According to DFT-PBEsol, ordered Sc₀.₆In₀.₂Al₀.₂N (space group R3m) has an average electron effective mass of 0.45 m₀.
At the r²SCAN+D3(BJ) level, C₁₃H₁₀N₄Se₅ (space group C2) (remark: doubtful: the cells may differ in a second way, such as a distortion that only some of them made, so their differences needn't come from the stated change) shows an average electron effective mass of 2.76 m₀.
According to DFT-r2SCAN, Ga₂BN₃ (space group Imm2) (pressure: 5 GPa) has an average electron effective mass of 0.30 m₀.
According to rVV10, C₄H₄GaI₃N₂ (space group P1̄) (-3.6% isotropic strain within the (010) plane) (remark: doubtful) has an average electron effective mass of 2.59 m₀.
At the OFR2 level, NaLiHfF₆ (space group P312) (remark: doubtful) shows an average electron effective mass of 4.73 m₀.
At the DFT-HSE06 level, ordered Ga₀.₂₅Sc₀.₂₅Al₀.₅N (space group I4̄m2) shows an average electron effective mass of 0.31 m₀.
At the r²SCAN+rVV10 level, ordered WTe₀.₂₅S₁.₇₅ (space group R3m) shows an average electron effective mass of 0.57 m₀.
According to LAK, ordered GaP₀.₅As₀.₂₅Sb₀.₂₅ (space group P3m1) (remark: doubtful: the gap is so narrow that the bands may be inverted) has an average electron effective mass of 0.16 m₀.